DFT results

Compound; Space group; Case; Functional; Remark; Surface formation energy [J/m2]
monoclinic Ga4PAsSb2(010); Cm; 4.1 Å thick layer; rSCAN; doubtful: it includes the strain energy of another functional's geometry; 0.5
theta-TaN; P-6m2; (11-20) surface, 8.8 Å film; PET-MAD-S 1.6 (machine-learned potential); -; 3.3
orthorhombic chromium(III) tantalate(100); Cmmm; 9.7 Å thick layer; AM05; doubtful: it includes the strain energy of another functional's geometry; 1.5
monoclinic AlNbO4; C2/m; (100) surface, 11.7 Å film; DFT (PBE); -; 1.4
tetragonal Mg2SnSiN4(100); I-4; 11.8 Å thick layer; PET-OMat-S (machine-learned potential); -; 2.7
FeB-type lanthanum monosilicide(001); -; 8.9 Å thick layer; PBE+D3(BJ); doubtful: it includes the strain energy of another functional's geometry; 1.5
rhombohedral magnesium germanium nitride(11-20); R3m; 9.6 Å thick layer; PET-MAD-S 1.6 (machine-learned potential); -; 1.3
tetragonal tungsten silicide(100); I4/mmm; 6.5 Å thick layer; WC; doubtful: it includes the strain energy of another functional's geometry; 2.9